DFT results

r²SCAN run on Ca₂YCu₂ (P4/mbm) finished: reflectance (λ = 450 nm) = 52 %, reflectance (λ = 550 nm) = 60 %, reflectance (λ = 633 nm) = 61 %, reflectance (λ = 650 nm) = 61 %
r²SCAN run on ZrNi₆Ge₆ (P6/mmm) finished: reflectance (λ = 450 nm) = 44 %, reflectance (λ = 550 nm) = 53 %, reflectance (λ = 633 nm) = 53 %, reflectance (λ = 650 nm) = 53 %
r2SCAN+rVV10 run on CeAg3Br2Cl6 (C2/m) finished: reflectance (λ = 450 nm) = 10 %, reflectance (λ = 550 nm) = 10 %, reflectance (λ = 633 nm) = 11 %, reflectance (λ = 650 nm) = 11 %
r²SCAN run on Pd₆AgAs (C2/m) finished: reflectance (λ = 450 nm) = 53 %, reflectance (λ = 550 nm) = 58 %, reflectance (λ = 633 nm) = 62 %, reflectance (λ = 650 nm) = 63 %
r²SCAN run on LaAuZn₃ (Cmcm) finished: reflectance (λ = 450 nm) = 58 %, reflectance (λ = 550 nm) = 60 %, reflectance (λ = 633 nm) = 62 %, reflectance (λ = 650 nm) = 63 %
r²SCAN run on Sc₃IrIn₃Sn₂ (P6̄2m) finished: reflectance (λ = 450 nm) = 54 %, reflectance (λ = 550 nm) = 48 %, reflectance (λ = 633 nm) = 47 %, reflectance (λ = 650 nm) = 48 %
r²SCAN run on YAsO (Imm2) finished: reflectance (λ = 450 nm) = 43 %, reflectance (λ = 550 nm) = 51 %, reflectance (λ = 633 nm) = 46 %, reflectance (λ = 650 nm) = 44 %
r²SCAN run on HoNiGa (Pnma) finished: reflectance (λ = 450 nm) = 47 %, reflectance (λ = 550 nm) = 54 %, reflectance (λ = 633 nm) = 57 %, reflectance (λ = 650 nm) = 57 %
r²SCAN run on Y3Rh7Si4 (C2/m) finished: reflectance (λ = 450 nm) = 54 %, reflectance (λ = 550 nm) = 54 %, reflectance (λ = 633 nm) = 56 %, reflectance (λ = 650 nm) = 57 %
r²SCAN run on Tm₄Os₇Ge₆ (Im3̄m) finished: reflectance (λ = 450 nm) = 43 %, reflectance (λ = 550 nm) = 46 %, reflectance (λ = 633 nm) = 46 %, reflectance (λ = 650 nm) = 49 %
r²SCAN run on Y₈C₃NSe₄ (R3̄m) finished: reflectance (λ = 450 nm) = 29 %, reflectance (λ = 550 nm) = 30 %, reflectance (λ = 633 nm) = 31 %, reflectance (λ = 650 nm) = 31 %
r²SCAN run on Ca₂Rh₁₂Si₇ (P6̄) finished: reflectance (λ = 450 nm) = 53 %, reflectance (λ = 550 nm) = 54 %, reflectance (λ = 633 nm) = 57 %, reflectance (λ = 650 nm) = 56 %
r²SCAN run on Y₃Pd₇Si₄ (C2/m) finished: reflectance (λ = 450 nm) = 48 %, reflectance (λ = 550 nm) = 48 %, reflectance (λ = 633 nm) = 51 %, reflectance (λ = 650 nm) = 52 %
r²SCAN run on LaPd4ZnAl2 (R-3m) finished: reflectance (λ = 450 nm) = 48 %, reflectance (λ = 550 nm) = 60 %, reflectance (λ = 633 nm) = 74 %, reflectance (λ = 650 nm) = 75 %
r²SCAN run on NiPdAs (Pnma) finished: reflectance (λ = 450 nm) = 53 %, reflectance (λ = 550 nm) = 60 %, reflectance (λ = 633 nm) = 61 %, reflectance (λ = 650 nm) = 61 %
r²SCAN run on FeCu₅Al₂ (P4/mmm) finished: reflectance (λ = 450 nm) = 50 %, reflectance (λ = 550 nm) = 61 %, reflectance (λ = 633 nm) = 68 %, reflectance (λ = 650 nm) = 70 %
r²SCAN run on Zr₅Si₂Te (I4/mcm) finished: reflectance (λ = 450 nm) = 46 %, reflectance (λ = 550 nm) = 47 %, reflectance (λ = 633 nm) = 49 %, reflectance (λ = 650 nm) = 50 %
r²SCAN run on AlTa4S8 (F-43m) finished: reflectance (λ = 450 nm) = 34 %, reflectance (λ = 550 nm) = 30 %, reflectance (λ = 633 nm) = 28 %, reflectance (λ = 650 nm) = 29 %
r²SCAN run on Ni₈ZnP₂ (P1̄) finished: reflectance (λ = 450 nm) = 48 %, reflectance (λ = 550 nm) = 53 %, reflectance (λ = 633 nm) = 57 %, reflectance (λ = 650 nm) = 58 %
r²SCAN run on Sc₂Ni₂Ge (Immm) finished: reflectance (λ = 450 nm) = 48 %, reflectance (λ = 550 nm) = 47 %, reflectance (λ = 633 nm) = 50 %, reflectance (λ = 650 nm) = 51 %
r²SCAN run on Mo5NiIr4 (P4/mmm) finished: reflectance (λ = 450 nm) = 64 %, reflectance (λ = 550 nm) = 61 %, reflectance (λ = 633 nm) = 64 %, reflectance (λ = 650 nm) = 65 %
r2SCAN+rVV10 run on AgTe₂ (Pnnm) finished: reflectance (λ = 450 nm) = 40 %, reflectance (λ = 550 nm) = 37 %, reflectance (λ = 633 nm) = 34 %, reflectance (λ = 650 nm) = 34 %
r²SCAN run on La2AuZn5 (Cmcm) finished: reflectance (λ = 450 nm) = 58 %, reflectance (λ = 550 nm) = 60 %, reflectance (λ = 633 nm) = 61 %, reflectance (λ = 650 nm) = 62 %
r²SCAN run on Sr₃Ag₄Sn₂ (C2/m) finished: reflectance (λ = 450 nm) = 51 %, reflectance (λ = 550 nm) = 57 %, reflectance (λ = 633 nm) = 57 %, reflectance (λ = 650 nm) = 55 %
r²SCAN run on LaGa₄ (I4/mmm) finished: reflectance (λ = 450 nm) = 62 %, reflectance (λ = 550 nm) = 64 %, reflectance (λ = 633 nm) = 64 %, reflectance (λ = 650 nm) = 65 %
r²SCAN run on NdZn (Pm3̄m) finished: reflectance (λ = 450 nm) = 54 %, reflectance (λ = 550 nm) = 54 %, reflectance (λ = 633 nm) = 56 %, reflectance (λ = 650 nm) = 57 %
r²SCAN run on BaIn₃Ge₂ (C2/m) finished: reflectance (λ = 450 nm) = 61 %, reflectance (λ = 550 nm) = 60 %, reflectance (λ = 633 nm) = 59 %, reflectance (λ = 650 nm) = 59 %
r²SCAN run on La4Ir2Sn3Ge2 (C2/m) finished: reflectance (λ = 450 nm) = 45 %, reflectance (λ = 550 nm) = 47 %, reflectance (λ = 633 nm) = 49 %, reflectance (λ = 650 nm) = 49 %
r²SCAN run on Mg₈Pd₂Si (C2/m) finished: reflectance (λ = 450 nm) = 70 %, reflectance (λ = 550 nm) = 69 %, reflectance (λ = 633 nm) = 68 %, reflectance (λ = 650 nm) = 68 %
r²SCAN run on Ti3W (Cmcm) finished: reflectance (λ = 450 nm) = 47 %, reflectance (λ = 550 nm) = 48 %, reflectance (λ = 633 nm) = 53 %, reflectance (λ = 650 nm) = 55 %
r²SCAN run on ordered HfGe₀.₅Si₀.₅ (P2₁/m) finished: reflectance (λ = 450 nm) = 44 %, reflectance (λ = 550 nm) = 49 %, reflectance (λ = 633 nm) = 53 %, reflectance (λ = 650 nm) = 53 %
r²SCAN run on La₂Al₃Ge (R3̄m) finished: reflectance (λ = 450 nm) = 59 %, reflectance (λ = 550 nm) = 59 %, reflectance (λ = 633 nm) = 59 %, reflectance (λ = 650 nm) = 60 %